monoclinic Y2Ga2S (C2/m) was studied in BEEF-vdW, where its density of states within about 0.4 eV of the Fermi level equals 0.247 states/eV per atom. O substituting for C (next to 3 Hf and 3 Nb) in HfTaNb2C4 (R3m) (1 in 16) was studied in DFT-PBEsol, where its density of states within about 0.4 eV of the Fermi level equals 0.290 states/eV per atom. A neutral Ni_V center in tetragonal VNiGa (I4mm) (supercell of 27 atoms) was studied in DFT-PBEsol, where its density of states within about 0.4 eV of the Fermi level equals 0.819 states/eV per atom. Within DFT-HSE06, MnP-type palladium monogermanide is found to have a density of states within about 0.4 eV of the Fermi level of 0.226 states/eV per atom. Within TPSS, a vanadium dopant on a W site in cubic WCr (Pm-3m) (V doping level: 25%) is found to have a density of states within about 0.4 eV of the Fermi level of 0.570 states/eV per atom. HfPd8Al2 (Immm) was studied in DFT-PBEsol, where its density of states within about 0.4 eV of the Fermi level equals 0.340 states/eV per atom. Hf2Ta4C5 (C2/m) was studied in BEEF-vdW, where its density of states within about 0.4 eV of the Fermi level equals 0.324 states/eV per atom. A neutral Va_Y center (site 2 of 3) in orthorhombic Y4As3Te (Pmmm) (supercell of 32 atoms) was studied in DFT (LDA), where its density of states within about 0.4 eV of the Fermi level equals 0.198 states/eV per atom.